DFT results

Within MS-PBEl, MgOZr$_{3}$ in Pm-3m, cubic is found to have a computed band gap of 0.00 eV.
As measured, Mg0.4Zn0.6O (alloy, wurtzite, P63mc) has an optical gap of 4.35 eV (film, 298 K, approximate, excitonic absorption edge, barrier layers, optical transmittance). Within DD-r2SCANH, ordered Mg$_{0.4}$Zn$_{0.6}$O in I-4m2, tetragonal ((001) in-plane biaxial strain of -1%) is found to have a computed band gap of 4.10 eV.
Within r2SCAN meta-GGA, Mg2CdN2 in I4/mmm (on the lattice of Mg2ZnN2) is found to have a computed band gap of 0.00 eV.
ordered Ga$_{0.25}$In$_{0.5}$Al$_{0.25}$N in Cmmm, orthorhombic was studied in WC, where its computed band gap equals 0.74 eV.
Nb$_{2}$PdSi$_{2}$ in Immm, orthorhombic was studied in r2SCAN+rVV10, where its computed band gap equals 0.00 eV.
ordered Ga$_{0.2}$Al$_{0.8}$N in I-4, tetragonal was studied in HSE06 hybrid DFT, where its computed band gap equals 4.59 eV.
As measured, V2O5 (Pmmn) has a band gap of 2.23 eV. Within GW (G₀W₀@r2SCAN), orthorhombic divanadium pentoxide in Pmmn, orthorhombic is found to have a computed band gap of 3.55 eV.
K3RbGe2As4 in Cm (-2% uniaxial strain along [100]) was studied in HSE06 hybrid DFT, where its computed band gap equals 1.62 eV.
Within HSE06+D3(BJ), TiZr2S2Se4 in C2/m is found to have a computed band gap of 0.87 eV.
Within HSEsol, AlAs$_{3}$In$_{2}$ in P6$_{3}$mc, hexagonal is found to have a computed band gap of 0.90 eV.
CdFr$_{2}$H$_{4}$ in I4/mmm, tetragonal (+5.4% [001]/[110] shear strain) was studied in HSE06 hybrid DFT, where its computed band gap equals 2.28 eV.
Within SCAN, C$_{6}$HfMoSi$_{4}$ in Pmm2, orthorhombic is found to have a computed band gap of 0.00 eV.